First-principles data

With r2SCAN+rVV10, we obtain for MgSrBaP₂ in Cmc2₁ a bulk modulus of 42 GPa.
Calculations on V₃KO₇ in C2/m with r²SCAN yield a bulk modulus of 73 GPa.
With GGA-PBEsol, we obtain for CuLa₄ in I4/m a bulk modulus of 31 GPa.
Calculations on B2 RuTi with r²SCAN yield a bulk modulus of 230 GPa.